Computed values

Al3IrNiPt in P4mm, tetragonal was studied in PBEsol+DMFT, where its long-time d-shell moment in the paramagnet (maximum over sites) equals 0.020 Bohr magnetons, its largest instantaneous d-shell magnetic moment equals 0.920 Bohr magnetons and its quasiparticle mass renormalization equals 1.055.